According to GGA-PBEsol, B5N4Sb in I-4 has a calculated band gap of 2.5 eV.
At the GGA-PBEsol level, AgCd2InSe4 in I-42m, No. 121 shows a lowest optical phonon frequency at Γ (imaginary shown as negative) of 33.80 cm⁻¹.
At the GGA-PBEsol level, BaCaMg2Au4Sn2 in C222, No. 21 shows a ΔH_f of -0.6 eV/atom.
At the BEEF-vdW level, LaSc3 in Cmmm, No. 65 (remark: doubtful) shows a Fermi-surface average of v_F of 1.801 10⁵ m/s.
At the LDA+SOC level, HfTe in I41md, No. 109 (under +6.75% shear between [110] and [001]) (remark: without LO-TO splitting) shows an ω_max(Γ) of 198 cm⁻¹.
According to LDA, Cs2InGaSe4 in C2, No. 5 has an orientationally averaged effective hole mass (harmonic average) of 0.999 m₀, a VRH shear modulus G of 7.61 GPa, a Hill-averaged Young's modulus of 19.84 GPa, a frequency of the highest optical mode at Γ in the computed cell of 265.2 cm⁻¹, a CsInSe2–CsGaSe2 mixing energy (C2/c endmembers as reference) of 4.521 meV/atom and a Poisson's ratio (Voigt–Reuss–Hill average) of 0.303.
According to TM, LuScGa4S8 in C2/m, No. 12 (remark: doubtful: it includes the strain energy of another functional's geometry) has a ΔH_f of -1.1 eV/atom.
According to HSE, V2GaC in P63/mmc (+2.4% uniaxial strain along [11-20]) has a lowest optical phonon frequency at Γ (imaginary shown as negative) of 101.1 cm⁻¹.
According to r2SCAN+D3(BJ)-ATM, Ta5Nb3 in P4/mmm, No. 123 has a V/N of 18 A^3/atom.
According to r²SCAN, Ba2Y2AgAuSe2Te4 in Amm2 (remark: without LO-TO splitting) has an ω_max(Γ) of 168 cm⁻¹.
According to HSE, V4Co4SiGe3 in P-43m, No. 215 (at 4 gigapascals) has a lowest optical phonon frequency at Γ (imaginary shown as negative) of 155.2 cm⁻¹.
According to PBEsol+DMFT, HfNi2Si2 in I4/mmm, No. 139 (-1% strain applied along the [001] axis) has a maximum dynamically screened moment of a d shell in the paramagnetic state of 0.051 μB, a largest instantaneous d-shell magnetic moment of 0.962 μB and a m*/m_band of 1.126.
At the r²SCAN level, full-Heusler TaFe2Al in Fm-3m (+2.4% biaxial strain in the (110) plane) shows a V/N of 13 A^3/atom.
According to GGA-PBEsol, BaSc2Y in P4/mmm, No. 123 has a V/N of 32 A^3/atom.
At the GGA-PBEsol level, Ca3MoO6 in C2/m, No. 12 shows a V/N of 13 A^3/atom.
According to GGA-PBEsol, InBAl6N8 in P3m1, No. 156 has an elastic tensor component C13 of 112.2 GPa, an elastic tensor component C33 of 401.2 GPa, an elastic tensor component C44 of 84.26 GPa, a Poisson's ratio (Voigt–Reuss–Hill average) of 0.358, an estimated Vickers hardness (empirical correlation) of 9.317 GPa and an aggregate compressional wave velocity V_P of 8.398 km/s.
According to PET-MAD-S 1.6 (machine-learned potential), RbLiBr2 in P4/nmm, No. 129 has a ΔH_f of -2.0 eV/atom.
At the r2SCAN+rVV10 level, AlSiTe3 in C2/m, No. 12 shows an a of 6.855 Å, a cell parameter along the b axis of 11.88 Å, a lattice parameter c of 7.529 Å, a ρ of 4.972 g/cm³, a mean NN distance of 2.530 Å and a β angle of the conventional unit cell of 107.5 deg.
At the HSE level, CsPbBiBr6 in P312, No. 149 (in the CsPbBiCl6 lattice) shows a calculated band gap of 3.8 eV.
According to PET-OMAD-S (machine-learned potential), Al5P4As in Imm2 has a VRH shear modulus G of 41.12 GPa, a Hill-averaged Young's modulus of 105.2 GPa, a Poisson's ratio (Voigt–Reuss–Hill average) of 0.279, an estimated Vickers hardness (empirical correlation) of 6.210 GPa, an aggregate compressional wave velocity V_P of 7.118 km/s and a v_t (polycrystal) of 3.940 km/s.
According to GGA-PBEsol, PbSi6C7 in R3m, No. 160 has a lowest optical phonon frequency at Γ (imaginary shown as negative) of 62.50 cm⁻¹.
According to PET-OMat-S (machine-learned potential), TiMnRhSn in F-43m has a lowest optical phonon frequency at Γ (imaginary shown as negative) of 202.7 cm⁻¹.
At the LDA level, NaTlZnS2 in C2/m, No. 12 shows an orientationally averaged effective hole mass (harmonic average) of 0.393 m₀.
At the HSE level, SbTaO4 in Pnc2, No. 30 shows an a of 5.406 Å, a cell parameter along the b axis of 5.289 Å, a lattice parameter c of 5.678 Å, a ρ of 7.502 g/cm³, a mean NN distance of 1.927 Å and a mean Sb–neighbor distance (2 nearest neighbors) of 2.023 Å. Experimentally, SbTaO4 (stibiotantalite, Pna21) has a density of 7.53 g/cm³ (calculated from X-ray cell).
At the GGA-PBEsol level, Cd2Hg2ZnS5 in R3m shows a lowest optical phonon frequency at Γ (imaginary shown as negative) of 21.57 cm⁻¹.
At the GGA-PBEsol level, CuAgGe4P6 in Cm, No. 8 shows a V/N of 20 A^3/atom.
At the mBEEF level, Mn3RuSn8 in P422, No. 89 (remark: doubtful: it includes the strain energy of another functional's geometry) shows a MnSn2–RuSn2 mixing energy (I4/mcm endmembers as reference) of -40.28 meV/atom.
According to BEEF-vdW, WSiGe in P3212, No. 153 has a V/N of 14 A^3/atom.
At the GGA-PBEsol level, CaPd2Sn in P4/mmm shows a ΔH_f of -0.7 eV/atom.
According to HISS, Al5N2P3 in R3m (-1.6% uniaxial strain along [11-20]) has a calculated band gap of 1.0 eV.
According to HSE, Ni3ZnC in Pm-3m, No. 221 ((001)-plane biaxial strain: +1.6%) has a density of states within about 0.2 eV of the Fermi energy of 0.591 states/eV per atom, a strain-induced change in total energy of 6.135 meV/atom and a mean in-plane stress σ_∥ (positive = tensile) of 5.612 GPa.
According to mBEEF, Sr4Ir4AlSnSi2 in I4mm has a ΔH_f of -0.6 eV/atom.